crystal	symmetry	functional	result
Y3MnCo8	R3m, No. 160	r2SCAN meta-GGA	net magnetic moment μ 1.2 μ_B/atom
Sc3Zn3N	Fd-3m, No. 227	r2SCAN meta-GGA	magnitude of the N quadrupole coupling constant 0.258 MHz; maximum nitrogen nuclear quadrupole resonance (NQR) frequency 0.193 MHz
NaFeGaH6	P312, No. 149	r²SCAN shifted to the HSE06 gap	threshold energy for direct absorption of 1 per micrometer 3.61 eV; theoretical onset–gap separation (E_onset − E_gap) 0.16 eV; threshold energy for direct absorption of 10 per micrometer 4.17 eV; α_direct at λ = 589 nm 0.00 per μm; photovoltaic efficiency limit of a 0.5 μm film from direct optical transitions 1.0 %
C8H11BO4	P-1, No. 2	r²SCAN+rVV10	mean C Bader volume 10.1 Å3; mean H Bader volume 5.5 Å3; mean B Bader volume 1.9 Å3; mean O Bader volume 15.2 Å3